Q: What does PBEsol on HSE06 geometries give for Na on Ga's site in wurtzite GaN (P63mc) (charge -1, spin 1/2, about Cs symmetry, nucleus: Ga with 4 N at 1.94 to 1.95 Å, 3.43 Å from the atom with the most spin)?
A: The nuclear quadrupole coupling constant (NQCC) of gallium-69 is 1.90 MHz and the Voronoi atomic spin population ρ is -0.001 electrons.